We ran AM05 on Zr2RuN [P63/mmc] and found that its ΔE<sub>f</sub> is -0.97 eV atom⁻¹. When hieratite (K<sub>2</sub>SiF<sub>6</sub>) (at 9 gigapascals) is calculated with PET-OMAD-S (machine-learned potential), the average κ<sub>L</sub> at room temperature is 3.646 W/(m·K) and the average κ<sub>L</sub> at room temperature (isotopically pure) is 3.664 W/(m·K). We ran GGA-PBEsol on B1 CsBr and found that its density ρ is 3.787 g/cc, its nearest-neighbor distance averaged over all atoms is 3.600 Å, its cell length a is 7.200 Å and its ⟨d<sub>NN</sub>⟩ (Br site, 6-fold coordination) is 3.600 Å. When CsBr (Fm-3m) is measured, a = 7.23 Å (β, rock-salt). When CsBr (phase not stated) is measured, the density is 4.44 g/cm³ (cubic). We ran LDA on B2 AuZn and found that its ΔE<sub>f</sub> is -0.24 eV atom⁻¹. When AuZn (Pm-3m) is measured, the formation enthalpy is -46.1 kJ/mol (298 K).